## Gd₃CuSi₃ in Imm2
r2SCAN results
formation enthalpy: -0.77 eV/atom

## Fe2WBr12 in P-31m
r2SCAN+rVV10 results
formation enthalpy: -0.61 eV/atom